trigonal CsCrVCl6 (cesium chromium vanadium chloride) [P312], neutral Li interstitial, 27 atoms per supercell
functional: BLYP+U
cell spin magnetic moment: 19 Bohr magnetons
largest atomic spin magnetic moment: 3.301 Bohr magnetons

antiferrodistortive SrTiO3, Nb-for-Ti substitution, substituted fraction x = 1/8
functional: r2SCAN
remark: doubtful
cell spin magnetic moment: 0.477 Bohr magnetons
largest atomic spin magnetic moment: 0.073 Bohr magnetons

monoclinic V2Se3 (vanadium selenide) [Cm], Mn-for-vanadium substitution (site 2 of 3), substituted fraction x = 1/12
functional: r2SCAN
cell spin magnetic moment: 26 Bohr magnetons
largest atomic spin magnetic moment: 4.368 Bohr magnetons

Mg2ZnO3 [P-3m1], neutral Zn vacancy, 24-atom cell
functional: PBEsol
cell spin magnetic moment: 2 Bohr magnetons
largest atomic spin magnetic moment: 0.201 Bohr magnetons

rhombohedral Na2CdSnCl6 (sodium cadmium tin chloride) [R3], neutral antisite Sn on the Na sublattice (site 2 of 2), 30 atoms per supercell
functional: r²SCAN+D3(BJ)
remark: doubtful: the cell isn't fully relaxed
cell spin magnetic moment: 1 Bohr magnetons
largest atomic spin magnetic moment: 0.299 Bohr magnetons

tetragonal Hf3Zr2VN6 (hafnium zirconium vanadium nitride) [P4mm], neutral Hf vacancy (site 3 of 3), 48 atoms per supercell
functional: PBEsol
remark: not the ground state; doubtful
cell spin magnetic moment: 3.615 Bohr magnetons

tetragonal Ag2HgSiS4 [I-42m], Ga-for-Hg substitution, substituted fraction x = 1/4
functional: PBEsol
remark: doubtful
cell spin magnetic moment: 0.185 Bohr magnetons
largest atomic spin magnetic moment: 0.043 Bohr magnetons

tetragonal Na2TlPO4 [I-42m], N-for-O substitution, substituted fraction x = 1/16
functional: r2SCAN
cell spin magnetic moment: 1 Bohr magnetons
largest atomic spin magnetic moment: 0.470 Bohr magnetons

monoclinic LaSbO4 [C2/c], P-for-O substitution (4-fold site), substituted fraction x = 1/16
functional: LDA
cell spin magnetic moment: 0.956 Bohr magnetons
largest atomic spin magnetic moment: 0.275 Bohr magnetons

monoclinic MgZn3Sn2O8 (magnesium zinc tin oxide) [C2/m], neutral Sn vacancy, 28 atoms per supercell
functional: PBEsol
cell spin magnetic moment: 4 Bohr magnetons
largest atomic spin magnetic moment: 0.665 Bohr magnetons

tetragonal MgMnCr4Se8 (magnesium manganese chromium selenide) [I-4m2], Cd-for-Cr substitution, substituted fraction x = 1/8
functional: PBEsol+U
cell spin magnetic moment: 30.01 Bohr magnetons
largest atomic spin magnetic moment: 4.445 Bohr magnetons

monoclinic AlVO4 (aluminum vanadium oxide) [P2/c], neutral Li interstitial, 24 atoms per supercell
functional: r2SCAN
cell spin magnetic moment: 1 Bohr magnetons
largest atomic spin magnetic moment: 0.518 Bohr magnetons

trigonal Ag2IrF6 (silver iridium fluoride) [P-31m], Pb-for-Ag substitution, 8.33% Pb-doped
functional: HSE03
cell spin magnetic moment: 5 Bohr magnetons
largest atomic spin magnetic moment: 0.514 Bohr magnetons

orthorhombic La2ZrTiO7 (lanthanum zirconium titanium oxide) [Imma], neutral antisite La on the Zr sublattice, 44 atoms per supercell
functional: r²SCAN+rVV10
cell spin magnetic moment: 1 Bohr magnetons
largest atomic spin magnetic moment: 0.202 Bohr magnetons

monoclinic Ag2ZnSiO4 [Pc], Ru-for-Ag substitution (site 2 of 2), 25% Ru-doped
functional: LDA
remark: doubtful: the moment doesn't fit the electron count, so bands are partly filled on this k-mesh
cell spin magnetic moment: 2.868 Bohr magnetons
largest atomic spin magnetic moment: 2.200 Bohr magnetons

tetragonal antiperovskite Li2HOCl, neutral Li vacancy, 40 atoms per supercell
functional: mTASK
cell spin magnetic moment: 0.999 Bohr magnetons
largest atomic spin magnetic moment: 0.284 Bohr magnetons

SrZnSbF [P4/nmm], neutral Zn interstitial, 32-atom cell
functional: LDA
remark: doubtful
cell spin magnetic moment: 0.000 Bohr magnetons

inverse spinel NiFe2O4 [Imma], Cr-for-Ni substitution, substituted fraction x = 1/4
functional: EV93
remark: doubtful: the moment doesn't fit the electron count, so bands are partly filled on this k-mesh
cell spin magnetic moment: 40.31 Bohr magnetons
largest atomic spin magnetic moment: 3.953 Bohr magnetons

monoclinic PbTiO3 (lead titanium oxide) [P21/m], Sb-for-Pb substitution, substituted fraction x = 1/6
functional: r2SCAN
cell spin magnetic moment: 1 Bohr magnetons
largest atomic spin magnetic moment: 0.362 Bohr magnetons

AgTaF6 [P42/mcm], Sn substituting for Ta, 1 in 4
functional: HLE16
cell spin magnetic moment: 1 Bohr magnetons
largest atomic spin magnetic moment: 0.173 Bohr magnetons

RbHg2InTe4 [I222], neutral Hg-on-In antisite, 32-atom cell
functional: PBEsol
remark: doubtful
cell spin magnetic moment: 0.921 Bohr magnetons

hexagonal HgZnTe2 (mercury zinc telluride) [P63mc], Ga-for-Zn substitution, substituted fraction x = 1/8
functional: HSE06
remark: doubtful
cell spin magnetic moment: 0.000 Bohr magnetons
largest atomic spin magnetic moment: 0.000 Bohr magnetons

tetragonal HfZrO4 (hafnium zirconium oxide) [P-4m2], Ta-for-Hf substitution, 12.5% Ta doping, +1.2% biaxial strain in the (001) plane
functional: LDA
cell spin magnetic moment: 0.922 Bohr magnetons
largest atomic spin magnetic moment: 0.493 Bohr magnetons

HgC4N2H4Br2 [C2/m], neutral H vacancy, 26-atom cell
functional: r²SCAN+D4
cell spin magnetic moment: 1 Bohr magnetons
largest atomic spin magnetic moment: 0.446 Bohr magnetons